Tl₄U₃O₁₁ in C2/m, #12
functional: r2SCAN meta-GGA
mass density: 8.69 g/cm³
energy of cohesion: 5.58 eV per atom

Mn₂OSe in I4̄2d, #122
functional: r2SCAN+rVV10
mass density: 4.93 g/cm³
formation energy with respect to competing phases: 21 meV/atom
energy of cohesion: 4.53 eV per atom

SnAs4Te4 in P-3m1
functional: r2SCAN+rVV10
mass density: 6.42 g/cm³
formation energy with respect to competing phases: 65 meV/atom
energy of cohesion: 2.86 eV per atom
DOS at E_F: 0.07 per eV per atom

UTc₂ in Cmcm, #63
functional: r2SCAN meta-GGA
mass density: 13.53 g/cm³
formation energy with respect to competing phases: 65 meV/atom
energy of cohesion: 6.06 eV per atom
DOS at E_F: 1.25 per eV per atom